DFT results

crystal; space group; case; theory; remark; surface energy γ [J m-2]
orthorhombic HoFeCo(121) slab; No. 74; -; r2SCAN; -; 1.7
monoclinic LiYO2(110) slab; -; -; r2SCAN; -; 1.0
orthorhombic Ho2HgPb3(113) slab; No. 38; -; r2SCAN; -; 0.7
monoclinic Y2Hf2N3(31-1) slab; No. 12; -; r2SCAN; -; 1.3
orthorhombic PrRhIn4(012) slab; No. 51; -; r²SCAN+rVV10; -; 1.1
B33 ZrAl(021) slab; -; -; r²SCAN+rVV10; -; 2.1
tetragonal Tl2Cd5Se8(100) slab; No. 119; -; r²SCAN+rVV10; -; 0.4
tetragonal MoNi5Cu2(114) slab; No. 139; no spin; r2SCAN; -; 2.1
sillenite Bi25FeO40(110) slab; No. 195; -; r²SCAN+U; perhaps lowered by a distortion; 0.6
Sc3SbO; Pm-3m; (211) surface; r²SCAN+rVV10; -; 1.1
rhombohedral ZnGaAsS(11-20) slab; No. 160; -; r²SCAN+rVV10; -; 0.7
orthorhombic Gd2ZrO5(110) slab; No. 62; -; r2SCAN; -; 1.0
tetragonal dinickel boride(312) slab; No. 140; no spin; r2SCAN; -; 2.5
CaGaSn; P63/mmc; (10-13) surface; r²SCAN+rVV10; -; 0.9
shirokshinite (KNaMg2Si4O10F2); -; (001) face; PBEsol; -; 0.2
rhombohedral Ti3N2(01-12) slab; No. 167; -; PBEsol; -; 2.4
monoclinic CuBSeS(221) slab; No. 9; -; r²SCAN+rVV10; -; 0.6
cubic Mn2Co21B6(110) slab; No. 225; -; r2SCAN; -; 2.5
zircon-type scandium arsenate(100) slab; No. 141; -; r2SCAN; -; 0.7
tetragonal NaLaSe4(001) slab; No. 125; -; r²SCAN+rVV10; -; 0.4
hexagonal Al5C3N(20-21) slab; No. 194; -; r2SCAN; may be polar; 2.0
orthorhombic Ta7Mo5(120) slab; No. 65; -; r2SCAN; -; 3.0
tetragonal Ta4GaSi(101) slab; No. 124; -; r2SCAN; -; 2.7
triclinic NaNdBr4(11-1) slab; No. 2; -; r2SCAN; -; 0.1
tetragonal LaRuSi3(213) slab; No. 107; -; r2SCAN; -; 1.5
NiPt3Si4; P21/m; (001) surface, no spin; r2SCAN; -; 1.4
monoclinic Hg8In(20-1) slab; No. 12; -; r²SCAN+rVV10; -; 0.5
HgGeS; Pmmn; (021) surface; r²SCAN+rVV10; -; 0.3
tetragonal Hg2GeSiAs4(110) slab; No. 82; -; r²SCAN+rVV10; -; 0.8
MgZn3Te4; P-43m; (331) surface; r²SCAN+rVV10; -; 0.5
Rb2Pb4O7; P-1; (1-10) surface; r2SCAN; -; 0.5
sphalerite-type cadmium telluride(110) slab; -; -; r²SCAN+rVV10; -; 0.4